According to PBE, the (100) surface plane of orthorhombic ZnSnN₂ (zinc tin nitride) [Pca2₁, #29] (8.9 Å thick film) has a mean nearest-neighbour distance of 2.000 Å, a distance between the top and bottom atomic planes of the slab of 6.881 Å and a smallest interatomic separation of 1.905 Å. According to PBE, a sheet of Ga₆SeS₅ has a mean nearest-neighbour distance of 2.371 Å, a vertical distance between the top and bottom atoms of 5.075 Å, an a of 3.677 Å, a lattice constant b of 21.83 Å, a mean Se–neighbor distance (3 nearest neighbors) of 2.495 Å and a mean S–neighbor distance (3 nearest neighbors) of 2.372 Å. According to PBEsol, the (0001) surface plane of trigonal SnO₂ (tin oxide) [P3₁21, #152] (12.5 Å thick film) has a mean nearest-neighbour distance of 1.959 Å, a distance between the top and bottom atomic planes of the slab of 9.804 Å and a smallest interatomic separation of 1.923 Å. At the PBE level, the (100) surface plane of tetragonal TaTe₄ (tantalum telluride) [P4/mcc, #124] (6.6 Å thick film) shows a mean nearest-neighbour distance of 2.893 Å, a distance between the top and bottom atomic planes of the slab of 4.357 Å and a smallest interatomic separation of 2.865 Å. According to PBE, a (110) film of BaCl2 (about 10 Å thick, with Sr for the outermost Ba) has a mean nearest-neighbour distance of 2.986 Å, a vertical distance between the top and bottom atoms of 7.728 Å and a substituent–host NN distance in the slab of 2.878 Å. At the r2SCAN level, WZ AlAs(101̄0) (10.4 Å thick film) shows a mean nearest-neighbour distance of 2.414 Å, a distance between the top and bottom atomic planes of the slab of 8.560 Å and a smallest interatomic separation of 2.346 Å. At the PBE level, the (110) surface plane of chromatite (CaCrO₄) (10.4 Å thick film) (remark: doubtful) shows a mean nearest-neighbour distance of 1.776 Å, a distance between the top and bottom atomic planes of the slab of 9.743 Å and a smallest interatomic separation of 1.643 Å. At the rev-vdW-DF2 level, a sheet of orthorhombic SnGeSe₂ [Pmc2₁, #26] (1-layer) shows a mean nearest-neighbour distance of 2.625 Å, a vertical distance between the top and bottom atoms of 2.702 Å, an a of 4.094 Å and a lattice constant b of 4.379 Å. At the PBEsol level, the (100) surface of ε-Ag3Sn [Pmmn] (7.2 Å film) shows a mean nearest-neighbour distance of 2.912 Å, a distance between the top and bottom atomic planes of the slab of 5.000 Å and a smallest interatomic separation of 2.858 Å. At the PBEsol level, the (010) surface plane of orthorhombic ScInAlN₃ (scandium indium aluminum nitride) [Imm2, #44] (8.9 Å thick film) shows a mean nearest-neighbour distance of 2.121 Å, a distance between the top and bottom atomic planes of the slab of 6.839 Å and a smallest interatomic separation of 2.061 Å. At the PBE level, the (112̄0) surface plane of hexagonal HfMoN₂ (hafnium molybdenum nitride) [P6̄m2, #187] (7.3 Å thick film) shows a mean nearest-neighbour distance of 2.053 Å, a distance between the top and bottom atomic planes of the slab of 6.125 Å and a smallest interatomic separation of 2.014 Å. At the PBE level, the (100) surface plane of orthorhombic LaNiZnSi (lanthanum nickel zinc silicide) [Cmmm, #65] (8.3 Å thick film) shows a mean nearest-neighbour distance of 2.543 Å, a distance between the top and bottom atomic planes of the slab of 6.647 Å and a smallest interatomic separation of 2.314 Å. According to PBE, rhombohedral Al₅P₃N₂(112̄0) [R3m, #160] (3.6 Å thick film) has a mean nearest-neighbour distance of 2.068 Å, a distance between the top and bottom atomic planes of the slab of 2.777 Å and a smallest interatomic separation of 1.804 Å. At the PBEsol level, the (110) surface plane of cubic NiCuSi (nickel copper silicide) [F4̄3m, #216] (9.5 Å thick film) shows a mean nearest-neighbour distance of 2.293 Å, a distance between the top and bottom atomic planes of the slab of 7.865 Å and a smallest interatomic separation of 2.264 Å. At the PBE level, orthorhombic CsO₃Cl(100) [Pmn2₁, #31] (6.6 Å thick film) shows a mean nearest-neighbour distance of 1.841 Å, a distance between the top and bottom atomic planes of the slab of 5.339 Å and a smallest interatomic separation of 1.504 Å. According to PBEsol, the (100) surface of orthorhombic NiGe [Pnma] (10.6 Å film) has a mean nearest-neighbour distance of 2.342 Å, a distance between the top and bottom atomic planes of the slab of 9.811 Å and a smallest interatomic separation of 2.304 Å.